First-principles data

formula, symmetry, functional, result
Ca-Ni-Al compound CaNi2Al3, Cmcm, r²SCAN, unscreened Drude plasma energy 3.93 eV; lowest principal unscreened plasma frequency 3.58 eV; position of the lowest plasmon resonance 14.62 eV; fraction of incident sunlight absorbed by an opaque specimen 45 %; daylight transmittance of a 10 nm film 33 %; energy width ΔE of the hyperbolic window 0.00 eV
LuY3S4, C2/m, r²SCAN, unscreened Drude plasma energy 6.23 eV; lowest principal unscreened plasma frequency 5.78 eV; position of the lowest plasmon resonance 3.10 eV; photon-energy span of the clear window above the plasmon 0.00 eV; localised surface plasmon Q factor (−ε1/ε2) for 633 nm light 4.3; fraction of incident sunlight absorbed by an opaque specimen 20 %
Y2RhSn2, C2/m, r²SCAN, unscreened Drude plasma energy 2.82 eV; lowest principal unscreened plasma frequency 2.23 eV; position of the lowest plasmon resonance 14.00 eV; fraction of incident sunlight absorbed by an opaque specimen 50 %; daylight transmittance of a 10 nm film 30 %; energy width ΔE of the hyperbolic window 0.00 eV
Y-Ga-Bi compound Y2GaBi, Cmcm, r2SCAN+rVV10, unscreened Drude plasma energy 2.28 eV; lowest principal unscreened plasma frequency 1.37 eV; position of the lowest plasmon resonance 14.11 eV; fraction of incident sunlight absorbed by an opaque specimen 55 %; daylight transmittance of a 10 nm film 30 %; energy width ΔE of the hyperbolic window 0.00 eV
V2Ru5As (vanadium ruthenium arsenide), Pbam, r²SCAN, unscreened Drude plasma energy 2.56 eV; lowest principal unscreened plasma frequency 2.15 eV; position of the lowest plasmon resonance 18.52 eV; fraction of incident sunlight absorbed by an opaque specimen 36 %; daylight transmittance of a 10 nm film 7 %; energy width ΔE of the hyperbolic window 0.00 eV
La-Pd-Zn-Al compound LaPdZnAl2, Imm2, r²SCAN, unscreened Drude plasma energy 4.78 eV; lowest principal unscreened plasma frequency 4.35 eV; position of the lowest plasmon resonance 12.67 eV; localised surface plasmon Q factor (−ε1/ε2) for 633 nm light 0.47; fraction of incident sunlight absorbed by an opaque specimen 36 %; daylight transmittance of a 10 nm film 31 %
Mo-Rh compound Mo3Rh4, Immm, r²SCAN, unscreened Drude plasma energy 6.25 eV; lowest principal unscreened plasma frequency 4.21 eV; position of the lowest plasmon resonance 10.07 eV; localised surface plasmon Q factor (−ε1/ε2) for 633 nm light 0.21; fraction of incident sunlight absorbed by an opaque specimen 29 %; daylight transmittance of a 10 nm film 9 %
VNi12Ge3, P4/mmm, r²SCAN, unscreened Drude plasma energy 1.98 eV; lowest principal unscreened plasma frequency 1.33 eV; position of the lowest plasmon resonance 17.68 eV; localised surface plasmon Q factor (−ε1/ε2) for 633 nm light 0.44; fraction of incident sunlight absorbed by an opaque specimen 34 %; daylight transmittance of a 10 nm film 16 %
Mg-In-Sn compound MgIn5Sn4, P4/mmm, r²SCAN, unscreened Drude plasma energy 8.39 eV; lowest principal unscreened plasma frequency 8.21 eV; position of the lowest plasmon resonance 12.08 eV; localised surface plasmon Q factor (−ε1/ε2) for 633 nm light 2.0; fraction of incident sunlight absorbed by an opaque specimen 12 %; daylight transmittance of a 10 nm film 14 %
Mg-Pd-Pt compound Mg4PdPt, C2/m, r²SCAN, unscreened Drude plasma energy 6.67 eV; lowest principal unscreened plasma frequency 6.39 eV; position of the lowest plasmon resonance 11.04 eV; localised surface plasmon Q factor (−ε1/ε2) for 633 nm light 0.91; fraction of incident sunlight absorbed by an opaque specimen 27 %; daylight transmittance of a 10 nm film 35 %
Sr-Ag-Bi compound Sr2AgBi2, C2/m, r2SCAN+rVV10, unscreened Drude plasma energy 1.68 eV; lowest principal unscreened plasma frequency 0.95 eV; position of the lowest plasmon resonance 10.70 eV; fraction of incident sunlight absorbed by an opaque specimen 56 %; daylight transmittance of a 10 nm film 38 %; energy width ΔE of the hyperbolic window 0.00 eV
Rh5PdGa4, P4/mmm, r²SCAN, unscreened Drude plasma energy 3.98 eV; lowest principal unscreened plasma frequency 2.54 eV; position of the lowest plasmon resonance 19.44 eV; localised surface plasmon Q factor (−ε1/ε2) for 633 nm light 0.10; fraction of incident sunlight absorbed by an opaque specimen 41 %; daylight transmittance of a 10 nm film 25 %
Y4SbSe2, Cmcm, r2SCAN+rVV10, unscreened Drude plasma energy 2.14 eV; lowest principal unscreened plasma frequency 2.00 eV; position of the lowest plasmon resonance 15.02 eV; localised surface plasmon Q factor (−ε1/ε2) for 633 nm light 0.04; fraction of incident sunlight absorbed by an opaque specimen 52 %; daylight transmittance of a 10 nm film 43 %
Mg-Pt-Bi compound Mg4PtBi, C2/c, r²SCAN, unscreened Drude plasma energy 3.46 eV; lowest principal unscreened plasma frequency 2.96 eV; position of the lowest plasmon resonance 11.46 eV; localised surface plasmon Q factor (−ε1/ε2) for 633 nm light 0.15; fraction of incident sunlight absorbed by an opaque specimen 40 %; daylight transmittance of a 10 nm film 22 %
La6SiSb2Se3, C2/m, r2SCAN+rVV10, unscreened Drude plasma energy 3.34 eV; lowest principal unscreened plasma frequency 3.20 eV; position of the lowest plasmon resonance 1.00 eV; photon-energy span of the clear window above the plasmon 0.00 eV; fraction of incident sunlight absorbed by an opaque specimen 66 %; daylight transmittance of a 10 nm film 49 %
SrMnAs2 (strontium manganese arsenide), P4/nmm, r²SCAN, unscreened Drude plasma energy 3.41 eV; lowest principal unscreened plasma frequency 0.13 eV; position of the lowest plasmon resonance 14.50 eV; fraction of incident sunlight absorbed by an opaque specimen 51 %; daylight transmittance of a 10 nm film 52 %; energy width ΔE of the hyperbolic window 1.40 eV
Au-Zn compound AuZn3, P63/mmc, r²SCAN, unscreened Drude plasma energy 7.14 eV; lowest principal unscreened plasma frequency 5.79 eV; position of the lowest plasmon resonance 10.94 eV; fraction of incident sunlight absorbed by an opaque specimen 33 %; daylight transmittance of a 10 nm film 13 %; energy width ΔE of the hyperbolic window 0.15 eV
Cs3Cu2CdBr9 (cesium copper cadmium bromide), P-3m1, r2SCAN+U+rVV10, unscreened Drude plasma energy 1.62 eV; lowest principal unscreened plasma frequency 1.46 eV; position of the lowest plasmon resonance 1.44 eV; photon-energy span of the clear window above the plasmon 0.00 eV; fraction of incident sunlight absorbed by an opaque specimen 76 %; daylight transmittance of a 10 nm film 97 %
Mo-Al compound MoAl2, Cmcm, r²SCAN, unscreened Drude plasma energy 1.96 eV; lowest principal unscreened plasma frequency 1.75 eV; position of the lowest plasmon resonance 18.88 eV; fraction of incident sunlight absorbed by an opaque specimen 54 %; daylight transmittance of a 10 nm film 24 %; energy width ΔE of the hyperbolic window 0.00 eV
Sr-Mg-Al compound Sr2Mg12Al7, P-3, r²SCAN, unscreened Drude plasma energy 4.71 eV; lowest principal unscreened plasma frequency 3.90 eV; position of the lowest plasmon resonance 11.91 eV; localised surface plasmon Q factor (−ε1/ε2) for 633 nm light 0.66; fraction of incident sunlight absorbed by an opaque specimen 26 %; daylight transmittance of a 10 nm film 14 %
Ba6Pt2NBr3, C2/m, r2SCAN+rVV10, unscreened Drude plasma energy 1.07 eV; lowest principal unscreened plasma frequency 0.96 eV; position of the lowest plasmon resonance 0.99 eV; photon-energy span of the clear window above the plasmon 0.00 eV; fraction of incident sunlight absorbed by an opaque specimen 77 %; daylight transmittance of a 10 nm film 75 %
MnCo2, Fd-3m, r²SCAN, unscreened Drude plasma energy 6.23 eV; position of the lowest plasmon resonance 8.70 eV; localised surface plasmon Q factor (−ε1/ε2) for 633 nm light 0.13; fraction of incident sunlight absorbed by an opaque specimen 36 %; daylight transmittance of a 10 nm film 20 %; ⟨ε2^inter⟩ (800–2500 nm) 22
La4YTe5 (lanthanum yttrium telluride), I4/mmm, r2SCAN+rVV10, unscreened Drude plasma energy 4.36 eV; lowest principal unscreened plasma frequency 3.70 eV; position of the lowest plasmon resonance 10.38 eV; fraction of incident sunlight absorbed by an opaque specimen 51 %; daylight transmittance of a 10 nm film 73 %; energy width ΔE of the hyperbolic window 0.00 eV
YAgCuTe3 (yttrium silver copper telluride), P21/m, r2SCAN+rVV10, unscreened Drude plasma energy 2.29 eV; lowest principal unscreened plasma frequency 1.32 eV; position of the lowest plasmon resonance 15.33 eV; fraction of incident sunlight absorbed by an opaque specimen 64 %; daylight transmittance of a 10 nm film 52 %; energy width ΔE of the hyperbolic window 0.00 eV